Computed values

| compound | space group | method | enthalpy of formation [eV atom⁻¹] |
|---|---|---|---|
| Cd3SeTe2 | P3m1 | r2SCAN+D3(BJ) | -0.6 |